DFT results

According to HSE06 on r2SCAN geometries, an In atom (bonded to 4 O and 1 H; to 4 O without the defect; 2.07 Å from the defect) at an O vacancy holding one H (charge -1; as H on metal; the missing O was bonded to 3 In; nearest metals In at 1.7 Å, In at 2.3 Å, In at 2.5 Å, In at 3.0 Å and In at 3.0 Å) in amorphous In-Zn oxide (In:Zn = 2:1) (remark: such values missed their lab check, which had only other elements; a learned potential made the glass; the structure isn't a minimum in HSE06; it may ionize in a larger cell; metals trap two of the electrons, and in HSE06 such forms are almost never as stable as charge +1) has a QCC C_Q for In-115 of 264 MHz.